Computed values

Ag3Sc3ZrS8 (space group R-3m)
functional: r2SCAN meta-GGA
bulk modulus K: 66 GPa

CoIr2 (space group Cm)
functional: r2SCAN meta-GGA
enthalpy of formation: 0.02 eV/atom

FeMn₂Si (space group F4̄3m)
functional: r2SCAN meta-GGA
Drude plasma frequency: 1.70 eV
√⟨v_F²⟩: 1.73 ×10⁵ m/s
product of electrical resistivity ρ and carrier mean free path λ: 30.9 ×10⁻¹⁶ Ω m²
current spin polarisation P: 100 %

O₁₂Pu₃Rb₂Zr (space group Cm)
functional: r2SCAN meta-GGA
electron effective mass: 6.20 m0

CaYCu4 (space group Imm2)
functional: r2SCAN meta-GGA
density of electronic states at εF: 0.52 per eV per atom

Cl₃Nd₅O₁₀Te₂ (space group C2/m)
functional: r2SCAN meta-GGA
bulk modulus K: 59 GPa

Cs₂Se₄Sn₂Sr (space group C2/m)
functional: r²SCAN+rVV10
hole effective mass along the b axis: 0.28 m0
hole effective mass mh* at 11° from [100]: 1.1 m0
mh at 11° to the (001) plane normal: 7.8 m0

Ba₂La₃Te₆ (space group C2/m)
functional: r²SCAN+rVV10
DOS at EF with SOC: 0.34 per eV per atom

KSnTl (space group C2/m)
functional: r2SCAN meta-GGA
volume per atom: 33.2 Å^3/atom

MoPd (space group Pmma)
functional: r2SCAN meta-GGA
NN Mo–Mo separation: 2.72 Å
NN Pd–Pd separation: 2.72 Å

Ag₃Cl₆I₂Ir (space group C2/m)
functional: r²SCAN+rVV10
volume per atom: 24.7 Å^3/atom

As₄La₃Y (space group Cmmm)
functional: r²SCAN+rVV10
ε″ (interband, 0.5 eV): 6.1
ε″ (interband, 0.75 eV): 9.8
ε″ (interband, 1 eV): 9.6
ε″ (interband, 1.25 eV): 9.0
ε″ (interband, 1.5 eV): 9.0
ε″ (interband, 2 eV): 8.7